Computed values

When In3Mg2LiNa2 in P-4m2, #115 is calculated with r2SCAN meta-GGA, the enthalpy of formation is -0.17 eV/atom.
We ran HSE06 hybrid DFT on SnTe3O8 in Ia-3 and found that its enthalpy of formation is -1.14 eV/atom. In the lab, it shows a formation enthalpy of -1613.7 kJ/mol, or -1.3937 eV/atom (cubic, 296 K, Knudsen effusion mass spectrometry).
We ran r2SCAN meta-GGA on MnSi3P5 in P1 and found that its enthalpy of formation is -0.17 eV/atom.
When PbCs2Si in Ibca, #73 is calculated with HSE06 hybrid DFT, the enthalpy of formation is -0.11 eV/atom.
We ran r2SCAN meta-GGA on Sn2Na2O3 in I2_13, #199 and found that its enthalpy of formation is -1.52 eV/atom.
When Li5Mn4Ga5CrTe15 in Cm is calculated with r2SCAN meta-GGA, the enthalpy of formation is -0.64 eV/atom.
We ran r2SCAN meta-GGA on Tc7C in P2_1, #4 and found that its enthalpy of formation is -0.04 eV/atom.
We ran r2SCAN meta-GGA on PdLaSb in P6_3mc, #186 and found that its enthalpy of formation is -1.27 eV/atom.
When OsRuK2O6 in R3, #146 is calculated with r2SCAN+rVV10, the enthalpy of formation is -1.44 eV/atom.
When AgPd3H4 in Pbam, #55 is calculated with r2SCAN meta-GGA, the enthalpy of formation is -0.07 eV/atom.
We ran r2SCAN+U on V3Nb6O11 in P-3m1, #164 and found that its enthalpy of formation is -2.44 eV/atom.
We ran r2SCAN0 on W3La2O12 in C222, #21 and found that its enthalpy of formation is -2.69 eV/atom. When W3La2O12 (C2/c) is measured, the formation enthalpy is -4540 kJ/mol.
When Sn2KCsO3 in R-3m, #166 is calculated with r2SCAN+rVV10, the enthalpy of formation is -1.59 eV/atom.
We ran r2SCAN+rVV10 on CdIn6Sb4Se4 in F-43m and found that its enthalpy of formation is -0.36 eV/atom.
When Ag2InBS4 in I-4 is calculated with r2SCAN meta-GGA, the enthalpy of formation is -0.45 eV/atom.
We ran r2SCAN+rVV10 on MnYCsSe3 in Cmcm, #63 and found that its enthalpy of formation is -1.70 eV/atom.
We ran HSE06+D3 on BaSe2 in Cmce, #64 and found that its enthalpy of formation is -1.55 eV/atom.
We ran r2SCAN+U on FeSbO4 in P21/c and found that its enthalpy of formation is -1.70 eV/atom.
When LiInSiS4 in Imma is calculated with r2SCAN+rVV10, the enthalpy of formation is -0.86 eV/atom.
We ran r2SCAN meta-GGA on MgPb2Bi2 in P-3m1 and found that its enthalpy of formation is -0.03 eV/atom.
We ran HSE06 hybrid DFT on Nb2HfO7 in C2/c, #15 and found that its enthalpy of formation is -3.00 eV/atom.
When SnIn2ZnN4 in Cmc2_1, #36 is calculated with r2SCAN meta-GGA, the enthalpy of formation is -0.09 eV/atom.
We ran r2SCAN meta-GGA on Nb2Ta2Ca3O8F2 in P2_1/m, #11 and found that its enthalpy of formation is -3.15 eV/atom.
We ran r2SCAN+rVV10 on Ag3PSe4 in P-43m, #215 (ISPIN = 1) and found that its enthalpy of formation is -0.07 eV/atom.
We ran r2SCAN meta-GGA on GaBa2LiP2Se in I-4m2, #119 and found that its enthalpy of formation is -1.32 eV/atom.
We ran r2SCAN+rVV10 on DySb2AsSe5S in P2_1/m, #11 and found that its enthalpy of formation is -0.73 eV/atom.
We ran r2SCAN meta-GGA on Sc8N7 in Fm-3m, #225 and found that its enthalpy of formation is -2.04 eV/atom.
We ran r2SCAN meta-GGA on Pr3HfAs2F7 in P-3 and found that its enthalpy of formation is -3.55 eV/atom.
We ran r2SCAN meta-GGA on Y2ZrB6 in P6/mmm and found that its enthalpy of formation is -0.78 eV/atom.
When Zn8Se7S in F-43m, #216 is calculated with r2SCANh, the enthalpy of formation is -0.92 eV/atom.
We ran r2SCAN meta-GGA on ZrGd2O5 in Cmcm, #63 and found that its enthalpy of formation is -3.72 eV/atom.
We ran r2SCAN meta-GGA on SnHf3O8 in P2, #3 and found that its enthalpy of formation is -3.29 eV/atom.